r2SCAN+rVV10 predicts that Ga2 Li1 Na1 Te5 Zn1 in #19 has a shear modulus of 19 GPa and a Young's modulus of 48 GPa.